DFT results

PET-OMat-S (machine-learned potential) predicts that AgSiAs (R3m, no. 160) has an enthalpy of formation of 0.06 eV atom⁻¹.
EAM (force field) predicts that Al<sub>3</sub>Cu<sub>2</sub>W<sub>3</sub> (P3m1, no. 156) has a lowest zone-centre optic mode frequency (negative when imaginary) of 62.72 cm-1.
AM05 predicts that Ga<sub>3</sub>MgCa<sub>2</sub> (R-3m, no. 166) (constrained to the Ca<sub>2</sub>MgAl<sub>3</sub> lattice) has a density of states N(E) averaged over approximately E<sub>F</sub> ± 0.2 eV of 0.490 states/eV per atom.
r2SCAN gives CuZrBa (P4/nmm, no. 129) (constrained to the BaZrPt lattice) an e-ph resistivity at room temperature (I ∥ ab) of 96.91 μΩ·cm, a ρ<sub>ph</sub>(300 K) along c of 219.4 μΩ·cm, an electron-phonon coupling parameter of 0.977 and an electronic mean free path at room temperature of 1.589 nm.
LDA predicts that Pd<sub>2</sub>Ta (Immm, no. 71) ((001) biaxial strain, ε = +2.4%) (remark: doubtful: the average over energy may be far from the value at the Fermi level itself, and can even change the other way) has a density of states N(E) averaged over approximately E<sub>F</sub> ± 0.2 eV of 0.596 states/eV per atom.
PBEsol predicts that fcc Sn has a theoretical electronic band gap of 0.00 eV. As measured, Sn (α) has a band gap of 0.0 eV (300 K, direct).
PBEsol predicts that Ca2BeN2 (I4/mmm) has a lowest zone-centre optic mode frequency (negative when imaginary) of 168.8 cm-1.
PET-OMat-S (machine-learned potential) predicts that Al<sub>2</sub>Co<sub>6</sub>Zr<sub>3</sub>Y (R3m, no. 160) has an enthalpy of formation of -0.40 eV atom⁻¹.
revPBE0 predicts that CuAuCdGeTe4 (I-4) has a theoretical electronic band gap of 0.97 eV.
PBEsol gives AlInN<sub>2</sub> (P-4m2, no. 115) (at 1.5 GPa) (remark: without LO-TO splitting) a highest optical phonon frequency at Γ of 636 cm-1.
HSE06 predicts that RbNaZnS2 (C2/c) (+1.8% shear strain between [010] and [100]) has a theoretical electronic band gap of 3.45 eV.
LDA predicts that Co<sub>2</sub>AlTi (P4/mmm, no. 123) (remark: doubtful: it includes the strain energy of another functional's geometry) has a formation energy referenced to the Pm-3m phases of TiCo and AlCo of -60.71 meV/atom.
OFR2 predicts that CdRbKFCl<sub>3</sub> (Imm2, no. 44) has an electron effective mass m* of 0.47 m0.
PET-OMAD-S (machine-learned potential) gives PtRhTi (Imm2, no. 44) (remark: without LO-TO splitting) a highest optical phonon frequency at Γ of 214 cm-1.
TPSS predicts that Zn<sub>4</sub>CsP<sub>3</sub> (P4/mmm, no. 123) (uniaxial strain ε = -1.2% along [001]) (remark: doubtful: the gap is so narrow that the bands may be crossed or inverted) has a theoretical electronic band gap of 0.13 eV.
r2SCAN predicts that MgZnGe2P4 (I-4) (on the lattice of MgCdGe2P4) has a lowest zone-centre optic mode frequency (negative when imaginary) of 105.9 cm-1, a ⟨ε<sub>∞</sub>⟩ of 9.846 and a zero-frequency electronic refractive index (directional average) of 3.138.